| formula | space group | theory | theoretical energy band gap [eV] |
|---|---|---|---|
| Y3AgAl3Ge2 | P-62m | HSE06 | 0.00 |